{"compound": "α-Cl3Gd2N", "method": "r²SCAN", "effective mass of electrons [m₀]": 17.00}
{"compound": "Li2GeBr4", "space_group": "Fdd2", "method": "r2SCAN+rVV10", "electron effective mass along the b axis [m₀]": 0.41, "electron mass parallel to the a-axis [m₀]": 0.72, "electron effective mass along [001] [m₀]": 1.1}